Computed values

Compound & Space group & System & Method & Result \\
\hline
α-Al2O3 & R-3c & Y on Al's site next to Y on Al's site, charge +1, spin 1/2, about C1 symmetry & hybrid DFT (HSE06) & net spin on all the Al atoms -0.01 electrons; net spin on all the O atoms 1.01 electrons; net spin on all the Y atoms 0.01 electrons \\
AlN & - & antimony replacing nitrogen, charge +2, spin 1, about Cs symmetry & DD-PBE0 on HSE06 geometries & net spin on all the Al atoms 0.36 electrons; net spin on all the N atoms 0.77 electrons; net spin on all the Sb atoms 0.87 electrons \\